Computed values

With GGA-PBEsol, we obtain for a single Ti adatom on 3% biaxially tensile-strained Al(111) (remark: the same calculation in r2SCAN+rVV10 missed its lab check on metal adatoms) an adatom binding energy relative to the free atom (negative = bound) of -3.791 eV. Calculations on a single Au adatom on 3% biaxially tensile-strained Cu(111) with GGA-PBEsol (remark: the same calculation in r2SCAN+rVV10 missed its lab check on metal adatoms) yield an adatom binding energy relative to the free atom (negative = bound) of -3.365 eV.